[PBEsol ΔSCF on HSE06 geometries] m-HfO₂(001) on a-SiO₂, Si atom (bonded to 3 O at 1.68 to 1.71 Å and 1 Hf at 2.86 Å; 1.3 Å from the defect's centre; 0.6 Å into the amorphous SiO2 from the interface) at an O vacancy (charge -1; spin moment 1 μB; 0.6 Å into the amorphous SiO2 from the interface) in a stack (remark: atoms' shifts narrowly missed their lab check; one small model of the interface; the frozen core made Si's shifts 12% too large in test molecules): Si 2p initial-state shift referenced to the same atom without the defect = -0.95 eV, final-state component of the Si 2p CLS vs. the same atom in the defect-free cell = -0.68 eV